DFT results

solid BiNi(thd)2(hfac)3, molecular crystal, space group P-1, 2 formula units per primitive cell, an ordered model of a disordered crystal; r²SCAN-D4//rev-vdW-DF2 (remark: the same calculation in rev-vdW-DF2 missed its lab check on differences between like compounds); static sublimation energy without vibrational contributions: 178.2 kJ mol⁻¹; latent heat of sublimation at 298 K, estimated by subtracting 2RT from the static energy: 173.2 kJ mol⁻¹; DFT-D4 dispersion term in the electronic sublimation energy: 121.2 kJ mol⁻¹
the sublimation 1/2 Zn2(C7H21N2SSi2)2(Me)2(s) → ZnC8H24N2SSi2(g) (C7H21N2SSi2 has SMILES C[S+]([N-][Si](C)(C)C)[N-][Si](C)(C)C), molecular crystal, space group P21/c, 4 formula units per primitive cell; rev-vdW-DF2 (remark: this method missed its lab check on differences between like compounds; this functional's sublimation energies depend on the pseudopotentials); static sublimation energy without vibrational contributions: 115.5 kJ mol⁻¹; latent heat of sublimation at 298 K, estimated by subtracting 2RT from the static energy: 110.5 kJ mol⁻¹
solid Cu4Ni2(dmae)4(acac)2(OH)2Cl4, molecular crystal, space group P21/c, 2 formula units per primitive cell; r²SCAN-D4//rev-vdW-DF2 (remark: the same calculation in rev-vdW-DF2 missed its lab check on differences between like compounds; the crystal's electronic state is unsure); static sublimation energy without vibrational contributions: 228.6 kJ mol⁻¹; latent heat of sublimation at 298 K, estimated by subtracting 2RT from the static energy: 223.7 kJ mol⁻¹; DFT-D4 dispersion term in the electronic sublimation energy: 126.9 kJ mol⁻¹
solid W(C5H5)(allyl)(CO)2, P21/c molecular crystal, 8 f.u. per primitive unit cell, hypothetical packing using the Cr analogue as template, disorder reduced to one ordered configuration; r²SCAN-D4//rev-vdW-DF2 (remark: the same calculation in rev-vdW-DF2 missed its lab check on differences between like compounds); static sublimation energy without vibrational contributions: 93.1 kJ mol⁻¹; latent heat of sublimation at 298 K, estimated by subtracting 2RT from the static energy: 88.2 kJ mol⁻¹; DFT-D4 dispersion term in the electronic sublimation energy: 51.2 kJ mol⁻¹
solid Os(C5Me5)(C6H9O) (C6H9O has SMILES C=C(C)C=C(C)[O-]), molecular crystal, space group P212121, 4 formula units per primitive cell, hypothetical packing copied from the Ru analogue; rev-vdW-DF2 (remark: this method missed its lab check on differences between like compounds; this functional's sublimation energies depend on the pseudopotentials); static sublimation energy without vibrational contributions: 115.4 kJ mol⁻¹; latent heat of sublimation at 298 K, estimated by subtracting 2RT from the static energy: 110.5 kJ mol⁻¹; crystal dissociation energy into unrelaxed monomers: 120.0 kJ mol⁻¹; ΔE_relax (isolated molecule, crystal geometry → optimized geometry): -4.6 kJ mol⁻¹
solid Mn(C13H9)(CO)3 (C13H9 has SMILES c1ccc2c(c1)cc1cccc[c-]12), molecular crystal structure, sp. gr. P212121, primitive cell containing 8 f.u.; rev-vdW-DF2 (remark: this method missed its lab check on differences between like compounds; this functional's sublimation energies depend on the pseudopotentials); static sublimation energy without vibrational contributions: 109.6 kJ mol⁻¹; latent heat of sublimation at 298 K, estimated by subtracting 2RT from the static energy: 104.7 kJ mol⁻¹; crystal dissociation energy into unrelaxed monomers: 112.2 kJ mol⁻¹; ΔE_relax (isolated molecule, crystal geometry → optimized geometry): -2.6 kJ mol⁻¹
solid Cu(hfac)2(C4H4N2) (C4H4N2 has SMILES c1cncnc1), molecules joined by long bonds, space group I41cd, 8 formula units per primitive cell; r²SCAN-D4//rev-vdW-DF2 (remark: the same calculation in rev-vdW-DF2 missed its lab check on differences between like compounds); static sublimation energy without vibrational contributions: 142.5 kJ mol⁻¹; latent heat of sublimation at 298 K, estimated by subtracting 2RT from the static energy: 137.5 kJ mol⁻¹; DFT-D4 dispersion term in the electronic sublimation energy: 76.3 kJ mol⁻¹
solid Mg(C7H19Si2)2(C4H10O) (C7H19Si2 has SMILES C[Si](C)(C)[CH-][Si](C)(C)C, C4H10O has SMILES CCOCC), molecular crystal structure, sp. gr. C2221, primitive cell containing 2 f.u.; rev-vdW-DF2 (remark: this method missed its lab check on differences between like compounds; this functional's sublimation energies depend on the pseudopotentials); static sublimation energy without vibrational contributions: 155.9 kJ mol⁻¹; latent heat of sublimation at 298 K, estimated by subtracting 2RT from the static energy: 150.9 kJ mol⁻¹; crystal dissociation energy into unrelaxed monomers: 158.9 kJ mol⁻¹; ΔE_relax (isolated molecule, crystal geometry → optimized geometry): -3.0 kJ mol⁻¹
solid Sn(C10H20NO3)(OtBu) (C10H20NO3 has SMILES CC(C)([O-])CN(CC[O-])CC(C)(C)[O-]), molecular crystal, space group P21/c, Z = 8 in the primitive cell; r²SCAN+rVV10//rev-vdW-DF2 (remark: the same calculation in rev-vdW-DF2 missed its lab check on differences between like compounds); static sublimation energy without vibrational contributions: 134.4 kJ mol⁻¹; latent heat of sublimation at 298 K, estimated by subtracting 2RT from the static energy: 129.5 kJ mol⁻¹